Simulation summary

crystal & space group & system & functional & result \\
\hline
C$_{10}$H$_8$N$_2$S$_2$ & #14 & pressure: 1 GPa & r²SCAN+D3(BJ)-ATM & m$_h$* (harmonic average over directions) 1.160 m_0 \\
ScAg$_5$ & #12 & - & SevenNet-0 (machine-learned potential) & heat of formation -0.2 eV/atom \\